HfZrCN (space group P3m1), W dopant on a Hf site (next to 6 C), 1 out of 8; PBEsol; density of states within about 0.4 eV of the Fermi level 0.279 states/eV per atom
Rb₂RhF₆ (space group P3̄m1), K dopant on a Rb site, 1 out of 6; vdW-DF-C09; net spin moment of the cell 3 μB; largest spin moment on one atom 0.639 μB
MnPtS₄ (space group P2/m); r2SCAN+rVV10; formation energy -0.66 eV/atom
CsLaTeS (space group P1); PET-OMAD-S (machine-learned potential); volume 36.6 Å³/atom
TaPd (space group P4/nmm), (100) surface, 8.2 Å film; PBEsol; surface energy 2.77 J/m2
V₂CrC₂ (space group Cmc2₁); PET-OMat-S (machine-learned potential); volume 9.6 Å³/atom
BaAg2Bi2 (space group P-1), Pb substituting for Ag (6-fold site), 1 in 12; r²SCAN; lattice constant a 4.965 Å; lattice constant b 4.984 Å; lattice constant c 12.16 Å; mean distance from the doped site to its 6 nearest neighbours 3.231 Å; change in volume per atom 2.220 %
Mg2InBi (space group Pmmn), (100) surface, 13.3 Å film; HSE06 (remark: doubtful: the cells may differ in a second way, such as a distortion that only some of them made, so their differences needn't come from the stated change); density of states within about 0.2 eV of the Fermi level 0.415 states/eV per atom
In₅P₂As₂Sb (space group Cm), Sn dopant on an In site (next to 2 As and 2 P), 1 out of 15; r²SCAN; substitution energy 1.30 eV
(101̄0)-oriented La₃CoAl₃Sn₂ surface (space group P6̄2m), 19.2 Å slab; HSE06; work function 3.18 eV
Ti3Mo2 (space group R-3m), (0001) surface, 18.3 Å film; HSE06; density of states within about 0.2 eV of the Fermi level 0.834 states/eV per atom
EuI₂ (europous iodide) (space group P2₁/c), (010) surface plane, 8.1 Å slab; PBEsol; mean distance to the nearest neighbour 3.094 Å; distance between the film's outermost nuclei 6.517 Å; shortest distance between two atoms 3.041 Å